Computed values

With r²SCAN+rVV10, we obtain for antipolar Pbca-HfO₂ with 3.12% of the host cations replaced by beryllium and 1.56% of the oxygen sites left vacant to compensate (epitaxial constraint: polar phase (111), biaxial strain +2%, orientation of lowest energy for this phase, 1 SQS, Hf₃₁BeO₆₃) an ECN(Be) of 3.0, a d_mean(Be), bond length of 1.576 Å, an ECN(Hf) of 6.7, a d_mean(Hf), bond length of 2.143 Å, an ECN(O) of 3.3 and a d_mean(O), bond length of 2.118 Å.